[DFT-PBEsol] LuInGa2N4 (space group No. 156): theoretical direct band gap = 0.893 eV